First-principles data

crystal & method & energy change from the start [eV] \\
\hline
Si: the Si(001) surface with 1 As, 2 B and 1 H added, structure 3719d0 & PBEsol & -0.13 \\